LDA predicts that NiMg₁₁Sr (C2/m) has a density of states within about 0.4 eV of the Fermi level of 0.552 states/eV per atom.

GGA-PBEsol gives a neutral interstitial H atom in PdCo₃N (Pm3̄m) (35-atom cell) a density of states within about 0.4 eV of the Fermi level of 1.052 states/eV per atom, a spin polarisation near the Fermi level of -58.32 %, a net spin moment of the cell of 33.83 μB and a largest spin moment on one atom of 1.497 μB.

GGA-PBEsol gives Ni substituting for Cu in Ag3Cu (P-6m2) (1 in 9) a density of states within about 0.4 eV of the Fermi level of 0.313 states/eV per atom.

GGA-PBEsol gives Ti₃Ge (Pm3̄n) a density of states within about 0.4 eV of the Fermi level of 1.395 states/eV per atom.

GGA-PBEsol gives Ag substituting for Mg in Ba2MgAu3Zn4 (P-4m2) (1 in 4) a density of states within about 0.4 eV of the Fermi level of 0.507 states/eV per atom.

r²SCAN gives CoBaSi (P4/nmm) a density of states within about 0.4 eV of the Fermi level of 0.577 states/eV per atom, a spin polarisation near the Fermi level of -9.54 % and a largest spin moment on one atom of 0.061 μB.

optB88-vdW predicts that NbW3Se7Te (P3m1) has a density of states within about 0.4 eV of the Fermi level of 0.266 states/eV per atom.

LDA gives a neutral Sc-on-Zn antisite (next to 3 Ca, 1 Mg, 4 Sc and 6 Zn) in Zn₄Sc₂MgCa (R3̄m) (32-atom cell) a density of states within about 0.4 eV of the Fermi level of 0.672 states/eV per atom.

r²SCAN gives TiNb12Al3 (Pmmm) a density of states within about 0.4 eV of the Fermi level of 1.079 states/eV per atom.

r²SCAN gives S substituting for P (next to 3 B) in InBP2 (R3m) (6.25% S) (remark: doubtful: the cells may differ in a second way, such as a distortion that only some of them made, so their differences needn't come from the stated change) a density of states within about 0.4 eV of the Fermi level of 0.163 states/eV per atom.

mBEEF predicts that a neutral vacant Cu site in Cu₂Au₄Sr₃ (C2/m) (27-atom cell) has a density of states within about 0.4 eV of the Fermi level of 0.379 states/eV per atom.

r²SCAN+rVV10 gives an Al atom occupying a Ge lattice site (site 1 of 2) in Ge₂BiGaTe₅ (R3m) (25% Al) a density of states within about 0.4 eV of the Fermi level of 0.287 states/eV per atom.

vdW-DF3-opt1 gives Hg substituting for Zn in Pd8Zn2P (P4/mmm) (1 in 8) a density of states within about 0.4 eV of the Fermi level of 0.693 states/eV per atom.

TM predicts that a Pt atom occupying an Ir lattice site in Sn₇Ir₃ (Im3̄m) (1 in 12) has a density of states within about 0.4 eV of the Fermi level of 0.339 states/eV per atom.

r²SCAN+rVV10 gives Rh₃Ti (P6₃/mmc) a density of states within about 0.4 eV of the Fermi level of 0.800 states/eV per atom.

GGA-PBEsol gives W substituting for Zr (site 2 of 4) in Zr5Te6 (P-3m1) (1 in 15) a density of states within about 0.4 eV of the Fermi level of 0.636 states/eV per atom.

LDA predicts that Al₂Zr₂Si₂C₅ (R3̄m) has a density of states within about 0.4 eV of the Fermi level of 0.135 states/eV per atom.

r²SCAN+D3(BJ)-ATM predicts that an Au atom occupying an Al lattice site in CsCl-type AlIr (1 in 16) has a density of states within about 0.4 eV of the Fermi level of 0.171 states/eV per atom.

HSE gives Al₅GaNi₆ (Cmmm) a density of states within about 0.4 eV of the Fermi level of 0.319 states/eV per atom.

r²SCAN+rVV10 predicts that a Zr atom occupying a Hf lattice site in Al₃NiHf₂ (P6₃/mmc) (1 in 12) has a density of states within about 0.4 eV of the Fermi level of 0.773 states/eV per atom.

rev-vdW-DF2 gives Ge₆Se₅S (Imm2) a density of states within about 0.4 eV of the Fermi level of 0.109 states/eV per atom and an energy of mixing from GeS and GeSe in the Amm2 structure of 3.203 meV/atom.

r²SCAN+SOC gives a Ca atom occupying an Y lattice site (17-fold site) in Ga₈Ag₃Y₃ (C2/m) (1 in 6) a density of states within about 0.4 eV of the Fermi level of 0.222 states/eV per atom.

GGA-PBEsol gives Ru substituting for Rh in Mg5RhAg (P4/mmm) (1 in 4) a density of states within about 0.4 eV of the Fermi level of 0.406 states/eV per atom.

MS1 gives CdZnZr₄O (P1̄) a density of states within about 0.4 eV of the Fermi level of 0.766 states/eV per atom.

r²SCAN+SOC predicts that Ir7Cd (Immm) has a density of states within about 0.4 eV of the Fermi level of 0.885 states/eV per atom.

r²SCAN gives Nb substituting for Mo in MoP (P3m1) (1 in 18) a density of states within about 0.4 eV of the Fermi level of 0.406 states/eV per atom.

r²SCAN gives a Mg atom occupying a Mn lattice site (next to 6 Al and 6 Mn) in rhombohedral Al₈Mn₅ (1 in 10) a density of states within about 0.4 eV of the Fermi level of 0.492 states/eV per atom, a spin polarisation near the Fermi level of -25.20 % and a largest spin moment on one atom of 3.351 μB.

MS1 predicts that an Au atom occupying a Ge lattice site in niobium digermanide (NbGe₂) (P3₂12) (1 in 18) has a density of states within about 0.4 eV of the Fermi level of 0.336 states/eV per atom.

optB86b-vdW predicts that Pb₂SnSr₃Ba₃Ge₃ (C2) has a density of states within about 0.4 eV of the Fermi level of 0.448 states/eV per atom.

LDA predicts that a neutral interstitial C atom in Y₃N₂ (R3̄m) (35-atom cell) has a density of states within about 0.4 eV of the Fermi level of 0.539 states/eV per atom.

r²SCAN+SOC gives BiCu₂Sc₂ (P4/mbm) a density of states within about 0.4 eV of the Fermi level of 0.502 states/eV per atom.

HSE predicts that Al₈In₈S₁₅I (Cm) has a density of states within about 0.4 eV of the Fermi level of 0.048 states/eV per atom.